Task: estimate the LAK result for Hf5ZrAlAs2 (space group Amm2) (remark: doubtful: it includes the strain energy of another functional's geometry).
Answer: E_mix (ref. Zr₆AlAs₂ and Hf₆AlAs₂, both P6̄2m) 18.68 meV/atom